Simulation summary

Q: What does DFT (PBEsol) give for CrSnO2 (space group P63/mmc) (spins up-up-down-down)?
A: The average distance from each atom to its closest neighbor is 2.080 Å.

Q: What does DFT-LDA give for rock-salt zinc monosulfide (remark: doubtful: it includes the strain energy of another functional's geometry)?
A: The relative energy vs. the P63mc polymorph is 288.9 meV atom⁻¹.

Q: What does r2SCAN meta-GGA give for In3AuAl3Ge2 (space group P-62m)?
A: The mass density is 7.088 g/cm^3, the average distance from each atom to its closest neighbor is 2.741 Å, the lattice constant a is 6.982 Å, the unit-cell edge length c is 4.260 Å and the Au-site bond length averaged over the 9 nearest neighbours is 2.774 Å.

Task: estimate the HSE06+D3(BJ) result for C4H9NO4Se (space group Pc) (+1.6% biaxial strain in the (001) plane, other dimensions held).
Answer: CBM effective mass 2.23 m0

Task: estimate the r2SCAN meta-GGA result for Si7C (space group Pm) ((100) biaxial strain, ε = +1%).
Answer: atomic volume 17.6 Å³ per atom

Task: estimate the TM result for TiCoSi (space group P-62m) ((10-10) biaxial strain, ε = -1.5%).
Answer: density of states within about 0.2 eV of the Fermi energy 0.717 states/eV per atom

Q: What does r2SCAN+D3(BJ) give for ZrSHCl (space group R3m)?
A: The atomic volume is 16.9 Å³ per atom.

Q: What does WC give for B2SbAs (space group Cm)?
A: The CBM effective mass is 0.29 m0.

Task: estimate the r2SCAN meta-GGA result for karelianite (divanadium trioxide) ((11-20) biaxial strain, ε = -0.5%).
Answer: (11-20) out-of-plane strain 0.824 %

Q: What does DFT (PBEsol) give for a free-standing 2D crystal of Sn2HfS6?
A: The wavenumber of the lowest-lying optical phonon at the Brillouin zone centre (negative if imaginary) is 26.78 cm⁻¹.

Task: estimate the HSE06 hybrid DFT result for Ta2ZnC (space group R-3m).
Answer: density of states within about 0.2 eV of the Fermi energy 0.184 states/eV per atom, average Fermi velocity 4.783 10⁵ m/s, isotropic shear modulus μ (Hill approximation) 101.0 GPa, aggregate Young's modulus Y (VRH) 257.6 GPa, single-crystal elastic constant C11 371.7 GPa and single-crystal elastic constant C12 148.8 GPa

Task: estimate the DFT (PBEsol) result for Pt5CoCu4Bi2 (space group Cm).
Answer: atomic volume 15.3 Å³ per atom